Calculated properties

crystal; space group; system; measured; functional; remark; result
tetragonal LaIrGe; I4_1md; -; superconducting temperature = 1.64 K (tI12 (LaPtSi)); anisotropic Eliashberg theory in r2SCAN; -; superconducting temperature by anisotropic Eliashberg theory in r2SCAN 0.1 K
tetragonal ScIr2In; P4/mmm; -; -; DFT-PBEsol; -; net moment 0.00 μB/atom
rhombohedral Zn4TeCl6; R3; -; -; r2SCAN+rVV10; -; "largest Brillouin figure n⁷p²/ρv 499.8 10⁻⁹ m² s/kg; change of the mean refractive index with pressure 42.25 10⁻³ per GPa; largest stress-optic coefficient 41.3 per TPa; largest acousto-optic figure of merit for longitudinal sound 41.19 10⁻¹⁵ s³/kg"
rhombohedral Li2Cu3Al; R-3m; -; -; DFT-PBEsol; -; "logarithmic mean energy of the phonons that couple 19.8 meV; product of λ and the phonons' mean square energy 189 meV²"
monoclinic Mg4V3O10(AsO4); Cm; -; -; DFT-r2SCAN; -; net moment 0.00 μB/atom
K3HBr2; P-3m1; -; -; r2SCAN+rVV10; -; energy of formation -1.40 eV/atom
CaPdBN; P4/nmm; -; -; DFT-r2SCAN; -; net moment 0.00 μB/atom
fluorite-type PtGa2; -; compare: mixture; -; RPBE against the same mixture; -; energy in RPBE above the mixture of its competing phases -28 meV per atom
orthorhombic Ca2Cu2Ga; Immm; -; -; DFT-PBEsol; -; volume 20.0 Å³/atom
KP2; Cmcm; -; -; r2SCAN+rVV10; -; "lowest optical vibration at Γ -51 cm⁻¹; highest vibration at Γ, without the longitudinal shift 541 cm⁻¹"
orthorhombic Li3SrCuN2; Imma; -; -; DFT-r2SCAN; -; net moment 0.00 μB/atom
tetragonal NaMn2SbS; P4mm; -; -; DFT-r2SCAN; -; net moment 0.00 μB/atom
tetragonal MgHg2; I4/mmm; -; -; DFT-r2SCAN; -; "density 10.84 g/cm³; energy above competing phases 19 meV/atom; cohesive energy 1.01 eV/atom; states at Fermi level 0.25 per eV per atom"
trigonal Ti3Ta2S7; P3m1; wavelength: 633, thickness: 10; -; r2SCAN+D4; -; "chroma C* 6; share of sunlight that a flat surface absorbs 59 %; transmittance of daylight through a film 10 nm thick 42 %; width of the hyperbolic range of photon energy 0.00 eV; contrast of the reflectance between polarisations at 633 nm 5 points"
hexagonal Sr3Pd3GeP2; P-62m; -; -; DFT-r2SCAN; -; "density 5.82 g/cm³; energy above competing phases 20 meV/atom; cohesive energy 4.14 eV/atom; states at Fermi level 0.44 per eV per atom"
tetragonal CsKHfO3; I4mm; -; -; DFT-r2SCAN; without LO-TO splitting; top optical phonon 709 cm-1
monoclinic Ca(OH)F; P2_1/m; -; -; DFT-HSE06; -; calculated band gap 6.63 eV
Na3RhSn4; P4/mmm; -; -; r2SCAN+rVV10; -; energy of formation -0.20 eV/atom
delafossite AgCoO2; R-3m; temperature: 300; -; Boltzmann equation in r2SCAN+U; -; mean lattice thermal conductivity in r2SCAN+U at 300 K 79.0 W/(m K)
trigonal Li5H3; P-3m1; -; -; rev-vdW-DF2; -; net moment 0.00 μB/atom
orthorhombic BaHo2NiO5; Immm; -; -; PBEsol, harmonic; -; "top of the phonon spectrum by PBEsol 784 cm⁻¹; most imaginary phonon (negative, or 0 if there is none) by PBEsol 0 cm⁻¹; lowest optical phonon at Γ (negative if imaginary) by PBEsol 47 cm⁻¹"
KLiCoH5; Amm2; -; -; DFT-r2SCAN; -; net moment 0.00 μB/atom
rhombohedral CaGeF6; R-3; -; -; DFT-r2SCAN; -; "electronic permittivity 1.97; lowest optical vibration at Γ 97 cm⁻¹; highest vibration at Γ, with the longitudinal shift 684 cm⁻¹"
BaPt2Bi2; P21/m; -; -; r2SCAN+rVV10; -; calculated band gap 0.00 eV